Q: What does HSE give for Rb3ZnSbSe in R3m?
A: The computed smallest direct band-gap energy Eg,dir is 1.73 eV and the computed fundamental gap including spin–orbit effects is 1.34 eV.

Q: What does HSE give for PbSnPo2 in R-3m?
A: The computed smallest direct band-gap energy Eg,dir is 0.18 eV.

Q: What does r²SCAN give for ZnMoO4 in I-4, no. 82 (no spin)?
A: The computed smallest direct band-gap energy Eg,dir is 4.82 eV.
Measurements on ZnMoO4 (wolframite, P2/c) find a band gap of 3.22 eV.

Task: estimate the HSEsol result for YThAu2AlSn in P-4m2, no. 115.
Answer: computed smallest direct band-gap energy Eg,dir 0.43 eV, D_calc 9.60 g cm⁻³ and signed distance to the hull of all other phases (positive above) 64 meV per atom